First-principles data

Crystal	System	Method	Remark	Result
the reaction CH2CH* → CH2* + CH* on Co/Si-terminated CoSi2(110)	-	r2SCAN+rVV10//rev-vdW-DF2	the same calculation in rev-vdW-DF2 missed its lab check	activation barrier relative to the adsorbed reactant 1.17 eV
antipolar orthorhombic ZrO<sub>2</sub> (Pbca) with 3.12% of the cations replaced by Al and 1.56% of the anions by Cl	zero stress, one Zr<sub>31</sub>AlO<sub>63</sub>Cl special quasirandom structure (SQS)	HSE06 on r2SCAN+rVV10 geometries	not checked against measurements	energy of the highest filled state with respect to the polar Pca2_1 phase's, with the anions as the alignment reference 0.17 eV; conduction band minimum relative to that of the polar Pca21 phase (aligned at the anions) -0.17 eV